Simulation summary

With HSE06, we obtain for the point defect Hf(In) in InBi in #129 (1 out of 16) a DOS within ~0.4 eV of E_F of 0.233 states/eV per atom.

With PBEsol, we obtain for Rh₂PdCu₉ in #123 a DOS within ~0.4 eV of E_F of 0.729 states/eV per atom.

Calculations on the point defect Au(Pt) (next to 8 Ag and 4 Pt) in Pt₅Ag₆ in #8 (1 out of 15) with PBEsol yield a DOS within ~0.4 eV of E_F of 0.527 states/eV per atom.

With LDA, we obtain for Ge substituting for As (4-fold site) in CaPdAs2 in P21/m (1 in 16) a DOS within ~0.4 eV of E_F of 0.356 states/eV per atom.

Calculations on the neutral point defect Vac(Hf) (site 2 of 2) in Hf₂TaAlC₃ in #160 (periodic cell with 28 atoms) with optB86b-vdW yield a DOS within ~0.4 eV of E_F of 0.418 states/eV per atom.

With EV93, we obtain for cubic perovskite BaMoO₃ in #221 a DOS within ~0.4 eV of E_F of 0.403 states/eV per atom.

With PBEsol, we obtain for the (010) surface of AuSb in Pnma (7.6 Å film) a DOS within ~0.4 eV of E_F of 0.431 states/eV per atom.

With r2SCAN, we obtain for the point defect Au(Ag) in W₄Ag in #87 (1 out of 5) a DOS within ~0.4 eV of E_F of 0.730 states/eV per atom.

With SCAN+rVV10, we obtain for Y₄RhAl in #216 a DOS within ~0.4 eV of E_F of 0.787 states/eV per atom.

With r2SCAN, we obtain for the neutral point defect Ge(As) (5-fold site) in Sr₂Cu₄GeAs₃ in #115 (periodic cell with 30 atoms) a DOS within ~0.4 eV of E_F of 0.314 states/eV per atom.

Calculations on the neutral point defect Baᵢ in Ba₂Sr₃Ca₄ in #12 (periodic cell with 36 atoms) with r2SCAN yield a DOS within ~0.4 eV of E_F of 1.305 states/eV per atom.

With rMS-RPBEl, we obtain for As substituting for Sb in Ca6PdSb2 in P-62m (1 in 6) a DOS within ~0.4 eV of E_F of 0.561 states/eV per atom.

With HISS, we obtain for the point defect Zn(Ga) in Y₅Ir₂Ga in #69 (1 out of 4) a DOS within ~0.4 eV of E_F of 0.708 states/eV per atom.

With r2SCAN, we obtain for SrZn3Ga9 in P-1 a DOS within ~0.4 eV of E_F of 0.319 states/eV per atom.

With PBEsol, we obtain for SrMgPdSi2 in I-4m2 a DOS within ~0.4 eV of E_F of 0.346 states/eV per atom.

Calculations on the point defect B(C) in Sc₅C in #166 (1 out of 4) with r2SCAN yield a DOS within ~0.4 eV of E_F of 1.293 states/eV per atom.

Calculations on YCu₃Ga₂ in #191 with HSE06 yield a DOS within ~0.4 eV of E_F of 0.380 states/eV per atom.

With r2SCAN, we obtain for the neutral point defect Vac(Zr) in Hf₂Zr₂Al₃ in #65 (periodic cell with 28 atoms) a DOS within ~0.4 eV of E_F of 0.643 states/eV per atom.

Calculations on the neutral point defect Ti(Al) in Ti₃AlCN in #164 (periodic cell with 48 atoms) with LDA yield a DOS within ~0.4 eV of E_F of 0.480 states/eV per atom.

Calculations on the neutral point defect Vac(Sr) (site 2 of 5) in Sr₁₄CaMg in #123 (periodic cell with 32 atoms) with HSEsol yield a DOS within ~0.4 eV of E_F of 1.054 states/eV per atom.

With r2SCAN+rVV10, we obtain for Pd₂Ni₁₂Ge₇ in #174 a DOS within ~0.4 eV of E_F of 0.411 states/eV per atom.

Calculations on the point defect Si(S) (site 3 of 3) in Ta₂PdS₆ in #12 (1 out of 18) with r2SCAN+D3(BJ) yield a DOS within ~0.4 eV of E_F of 0.213 states/eV per atom.

Calculations on the neutral point defect Oᵢ in LaCoGeN in #129 (periodic cell with 32 atoms) with HSE06 yield a DOS within ~0.4 eV of E_F of 0.274 states/eV per atom.

With N12, we obtain for Ga₅N₄As in #160 a DOS within ~0.4 eV of E_F of 0.094 states/eV per atom.